Hf2NbPd9 (P4/mmm), Ti substituting for Hf, 1 in 4 / r2SCAN+rVV10 / mean density of states in a window of roughly ±0.4 eV centred on EF 0.544 states/eV per atom / DOS spin polarization near EF 47.77 % / total spin moment per cell 2.547 μ_B / maximum local spin moment 0.820 μ_B
Cu4PtMg (#216) / BEEF-vdW / mean density of states in a window of roughly ±0.4 eV centred on EF 0.356 states/eV per atom
GaIrBaO6 (#149), neutral missing O atom (v(O)), periodic cell with 27 atoms / HSE06 / mean density of states in a window of roughly ±0.4 eV centred on EF 0.177 states/eV per atom
Ga2Au4Ag4Sb (#12) / r²SCAN (remark: doubtful: the k-mesh, or the interpolation on it, may be too coarse) / mean density of states in a window of roughly ±0.4 eV centred on EF 0.282 states/eV per atom
BiPd2La2 (#127) / mBEEF / mean density of states in a window of roughly ±0.4 eV centred on EF 0.595 states/eV per atom
MgIn8 (I4/mmm), Cu substituting for Mg, 1 in 4 / PBEsol / mean density of states in a window of roughly ±0.4 eV centred on EF 0.448 states/eV per atom
NiMgSi (#139) / HSE06 / mean density of states in a window of roughly ±0.4 eV centred on EF 0.335 states/eV per atom
BiZnBaSb (#12), neutral Sb on the Bi site (Sb(Bi)), periodic cell with 32 atoms / optB88-vdW / mean density of states in a window of roughly ±0.4 eV centred on EF 0.242 states/eV per atom
ordered La2Br2.5Cl0.5 (#12), neutral missing La atom (v(La)) (next to 4 Br and 2 Cl), periodic cell with 30 atoms / r2SCAN+SOC / mean density of states in a window of roughly ±0.4 eV centred on EF 0.415 states/eV per atom
InRh4Ca2Sb3 (#21) / TM / mean density of states in a window of roughly ±0.4 eV centred on EF 0.563 states/eV per atom
In3IrCa3Ge2 (#157), Ge-site As (As(Ge)), substituted fraction x = 1/6 / BEEF-vdW / mean density of states in a window of roughly ±0.4 eV centred on EF 0.507 states/eV per atom
AuIn (P63/mmc), Hg substituting for In, 1 in 16 / r2SCAN+SOC / mean density of states in a window of roughly ±0.4 eV centred on EF 0.409 states/eV per atom
LaPdGa (P-6m2) / HSE06 / mean density of states in a window of roughly ±0.4 eV centred on EF 0.615 states/eV per atom
Zn4Ag4Au5 (#2), neutral Au on the Ag site (Au(Ag)), periodic cell with 26 atoms / r2SCAN+SOC (remark: doubtful) / mean density of states in a window of roughly ±0.4 eV centred on EF 0.298 states/eV per atom
La4Rh3 (I-43d), neutral La-on-Rh antisite, 28-atom cell / HSE06 / mean density of states in a window of roughly ±0.4 eV centred on EF 0.588 states/eV per atom
AlNi8RhLa2 (#65) / PBEsol / mean density of states in a window of roughly ±0.4 eV centred on EF 1.019 states/eV per atom
GaPt2Si (#11), neutral Ga on the Si site (Ga(Si)), periodic cell with 32 atoms / v2-sregTM / mean density of states in a window of roughly ±0.4 eV centred on EF 0.244 states/eV per atom
ordered ScHf0.5Zr2Ti0.5 (#123) / TASK / mean density of states in a window of roughly ±0.4 eV centred on EF 1.276 states/eV per atom
Co3Si (#194), Co-site Sb (Sb(Co)), substituted fraction x = 1/18 / PBEsol / mean density of states in a window of roughly ±0.4 eV centred on EF 1.262 states/eV per atom
PtCuCaGe2 (#119), neutral missing Ca atom (v(Ca)), periodic cell with 25 atoms / HSE06 / mean density of states in a window of roughly ±0.4 eV centred on EF 0.369 states/eV per atom
Al4NiCoRu2 (#123), Ru-site Pd (Pd(Ru)) (site 1 of 2), substituted fraction x = 1/8 / PBEsol / mean density of states in a window of roughly ±0.4 eV centred on EF 0.284 states/eV per atom
AuNb4SiC2 (#187), C-site P (P(C)), substituted fraction x = 1/8 / rMS-RPBEl / mean density of states in a window of roughly ±0.4 eV centred on EF 0.488 states/eV per atom
Ga2Au2ZrMg2 (#12) / r²SCAN / mean density of states in a window of roughly ±0.4 eV centred on EF 0.396 states/eV per atom
Au4MgBa2Ge3 (#115), neutral Au on the Ge site (Au(Ge)) (4-fold site), periodic cell with 30 atoms / r²SCAN / mean density of states in a window of roughly ±0.4 eV centred on EF 0.465 states/eV per atom